First-principles data

Task: estimate the HSE06 result for sodium zinc orthosilicate [Pc, monoclinic].
Answer: calculated band-gap energy 5.11 eV

Task: estimate the r²SCAN result for interstitial P in Ca2GdO3 [P-3m1] (remark: with one O atom pushed out of its site).
Answer: effective volume of one added phosphorus atom 40.1 Å³